First-principles data

When Sr2Ge in Fm-3m is calculated with DFT-r2SCAN, the hole conductivity effective mass (directional harmonic mean) is 0.623 m0.

When NaIrSe2 in R-3m is calculated with DFT-PBEsol, the elastic stiffness constant C13 is 36.57 GPa, the elastic stiffness constant C33 is 58.17 GPa, the elastic stiffness constant C44 is 21.08 GPa, the Poisson's ratio (Voigt–Reuss–Hill average) is 0.287, the v_L (polycrystal) is 3.613 km/s and the transverse sound velocity v_t of the polycrystalline aggregate is 1.974 km/s.